Computed values

When an O atom (of a hydroxyl; neighbours Ga at 1.87 Å (which has 4 O), Zn at 2.09 Å (5 O), Ga at 2.29 Å (5 O); H at 0.980 Å; 0.98 Å from the defect) at interstitial H (charge -1; as a hydroxyl; nearest metals Ga at 2.3 Å, Ga at 2.3 Å, Zn at 2.4 Å, Zn at 2.5 Å and In at 3.2 Å) in non-crystalline InGaZnO₄ formed by cooling at 270 kelvin per picosecond is calculated with DFT (r2SCAN) (remark: such values missed their lab check; a learned potential made the glass; metals trap two of the electrons, and in HSE06 such forms are almost never as stable as charge +1; includes a lasting rearrangement of the glass), the ¹⁷O quadrupole coupling constant (C_Q) is -4.73 MHz and the quadrupolar asymmetry parameter ηQ is 0.79.
When the aqueous half-reaction [VO2Cl(H2O)3] + e⁻ ⇌ [VOCl(OH)2(H2O)]⁻ + H2O is calculated with ωB97M-V/C-PCM//B3LYP-D4 with no outer waters and a literature proton hydration energy (remark: the same calculation in ωB97M-V/SMD missed its lab check), the standard electrode potential vs SHE is 1.02 V.
When the reaction In(acac)2* + F* + Hacac(g) → In(acac)3* + HF(g) at a top In atom (originally bonded to 3 O and 3 F) on In₂O₃(111) (bixbyite, Ia-3, fluorinated surface, 3.4 F/nm²) (cell area 1.78 nm²) is calculated with rev-vdW-DF2//r²SCAN+rVV10 (remark: not checked against measurements; a state may be metastable), the reaction energy of the ligand's uptake is 0.76 eV.
We ran DFT (r2SCAN) on F_i in a-In-Ga-O (In:Ga = 3:1) (site where it relaxes to a fluoride ion in the -1 charge state, F coordinated to Ga (2.06 Å) and In (2.15 Å), Fermi level at the CBM, relative to ½F₂) (remark: a learned potential made the glass; not checked against measurements; one site in one model) and found that its ΔEf (charge -1) is -2.58 eV.
When trichloro(cyclopentadienyl)hafnium adsorbed on a full inhibitor layer of acetic acid (bound by AcOH + OH* → C2H3O2* + H2O; 3.4 per nm²) on amorphous SiO₂ with 4.1 OH/nm² (1.45 nm² supercell, gas pressure 10 Pa) is calculated with transition-state theory on optB88-vdW//r²SCAN+rVV10 (remark: not checked against measurements; one patch of a glass that a learned potential made; the slab has a lower form; with estimated vibrations), the log10 θeq of the intact molecule at 250 °C, neglecting reactions is -5.8.
We ran DD-r²SCAN on ruthenium in an interstitial position in α-Al₂O₃ in R-3c (net spin moment: 0 μB for charge +2, 1 μB for charge +1) (remark: the carrier changes its orbital on the way; such barriers missed their lab check, and real ones can be far lower) and found that its non-radiative electron-capture barrier by Marcus theory, starting from charge state +2 is 0.51 eV.
We ran DFT-PBEsol on purple plague (AuAl2) in Fm-3m (r2SCAN structure) and found that its G/A (ballistic) across (001) is 0.743 ×10¹⁵ S/m², its G/A (ballistic) across (110) is 0.719 ×10¹⁵ S/m² and its G/A (ballistic) across (111) is 0.762 ×10¹⁵ S/m².
We ran ωB97M-V//r²SCAN+rVV10 on the reaction N-H* + Ru(EtCp)(NC4H4) → N-Ru(EtCp)* + pyrrole (Ru(EtCp)(NC4H4) = (ethylcyclopentadienyl)(pyrrolyl)ruthenium) at a full inhibitor layer of acetylacetone (enol) (bound by Hacac + NH2* → C5H7O2* + NH3; 3.4 per nm²) on amorphous Si3N4 with 4.3 NH2 and 4.3 NH per nm² (1.16 nm² cell) (remark: not checked against measurements; from a constrained structure, not a true saddle; its edge-sharing tetrahedra may be unusually reactive; one patch of a glass that a learned potential made; the slab has a lower form) and found that its apparent barrier (transition state vs. separated reactants) is 5.27 eV, its reaction barrier from the adsorbed state is 6.10 eV and its ETS(inhibited) − ETS(uninhibited), each at its best site is 4.78 eV.